The reaction Mo(CO)6 → Mo(CO)5* + CO on amorphous Si2N2O with 1.7 NH2, 3.4 OH and 3.4 NH per nm² (1.18 nm² cell) was studied in r²SCAN+rVV10 (remark: its edge-sharing tetrahedra may be unusually reactive; one patch of a glass that a learned potential made; the slab has a lower form), where its length of the new Mo-O bond in the product equals 2.31 angstrom.
The reaction O-Mo(NMe2)3* + H2O → O-Mo(NMe2)2(OH)* + HNMe2 (co-reactant's ligand exchange; following O-H* + Mo(NMe2)4 → O-Mo(NMe2)3* + HNMe2; the grafted Mo is bonded to one O of the surface) on α-cristobalite SiO2(101) with 4.9 single silanols per nm² (1.63 nm² cell) was studied in r²SCAN+rVV10, where its Mo-O bond length of the newly formed bond in the product equals 1.94 angstrom and its H-O bond length of the newly formed bond in the product equals 0.97 angstrom.
The reaction O-H* + Mo(NMe2)4 → O-Mo(NMe2)3* + HNMe2 (Mo(NMe2)4 = tetrakis(dimethylamido)molybdenum) on OH-terminated amorphous Al2O3 (7.2 OH nm⁻²) (1.11 nm² supercell) was studied in r²SCAN+rVV10 (remark: one patch of a glass that a learned potential made; the slab has a lower form), where its length of the new Mo-O bond in the product equals 1.92 angstrom.
The reaction OH* + BuPO3H2 → O2P(OH)Bu* + H2O (BuPO3H2 = butylphosphonic acid) on amorphous MoO3 with 4.1 OH per nm² (a model of molybdenum's native oxide) (1.46 nm² cell) was studied in r²SCAN+rVV10 (remark: one patch of a glass that a learned potential made; the path is probably at a poor site), where its length of the new Mo-O bond in the product equals 1.89 angstrom.
Within r²SCAN+rVV10, the reaction O-H* + MoO2Cl2 → O-MoO2Cl* + HCl (first ligand exchange) on 4H-SiC(0001), with one OH on each top Si atom (0.98 nm² cell) (remark: on the hexagonally stacked one of this polytype's two terraces) is found to have a Mo-O bond length of the newly formed bond in the product of 1.91 angstrom.
Within r²SCAN+rVV10, the reaction O-H* + MoOCl4 → O-MoOCl3* + HCl on OH-terminated amorphous TiO2 (4.1 OH nm⁻²) (1.46 nm² supercell) (remark: one patch of a glass that a learned potential made) is found to have a length of the new Mo-O bond in the product of 1.76 angstrom.
Within r²SCAN+rVV10, the reaction Mo(C6H6)2 → Mo(C6H6)* + C6H6 on amorphous HfO2 with 6.7 OH per nm² (1.19 nm² cell) (remark: one patch of a glass that a learned potential made) is found to have a length of the new Mo-O bond in the product of 2.17 angstrom.
The reaction MoO2Cl2 → MoO2Cl* + Cl* on hydroxylated w-ZnO(0001) with 5.6 bridging OH nm⁻² (1.08 nm² supercell) was studied in r²SCAN+rVV10 (remark: other bonds change too; the polar slab has an unscreened field), where its length of the new Mo-O bond in the product equals 1.76 angstrom and its length of the new Cl-Zn bond in the product equals 2.57 angstrom.
The reaction O-H* + MoOF4 → O-MoOF3* + HF on Cu2O(100) with 5.6 bridging OH per nm² (a model of copper's native oxide) (1.43 nm² cell) was studied in r²SCAN+rVV10, where its length of the new Mo-O bond in the product equals 1.92 angstrom.
Within r²SCAN+rVV10, the reaction O-H* + MoO2Cl2 → O-MoO2Cl* + HCl (first ligand exchange) on monoclinic ZrO2(001) with a bridging hydroxyl coverage of 7.5 OH/nm² (1.07 nm² surface cell) is found to have a Mo-O bond length of the newly formed bond in the product of 2.22 angstrom.
Within r²SCAN+rVV10, the reaction O-H* + MoOF4 → O-MoOF3* + HF on a-WO3 with 4.1 OH/nm² (W native oxide model) (1.46 nm² supercell) (remark: one patch of a glass that a learned potential made) is found to have a length of the new Mo-O bond in the product of 1.86 angstrom.
The reaction O-H* + MoO2Cl2 → O-MoO2Cl* + HCl (first ligand exchange) on TiN(111), with a full layer of O in the places of the next N, and H on one O in three (0.93 nm² surface cell) was studied in r²SCAN+rVV10, where its Mo-O bond length of the newly formed bond in the product equals 2.39 angstrom.
Within r²SCAN+rVV10, the reaction O-H* + MoO2Cl2 → O-MoO2Cl* + HCl (first ligand exchange) on hydroxylated MgO(111) at a bridging OH density of 13.1 nm⁻² (0.91 nm² surface cell) is found to have a Mo-O bond length of the newly formed bond in the product of 1.79 angstrom.